{"compound": "Ti₃SiC₂", "space_group": "P6₃/mmc", "system": "interstitial hydrogen, 1 bar H₂ atmosphere, in the absence of compound formation", "method": "r2SCAN", "remark": "not checked against measurements", "log10 of the equilibrium concentration of dissolved H in atoms per host atom at 100 °C": -8.5, "log10 of the equilibrium concentration of dissolved H in atoms per host atom at 400 °C": -6.3, "log10 of the equilibrium concentration of dissolved H in atoms per host atom at 800 °C": -5.2}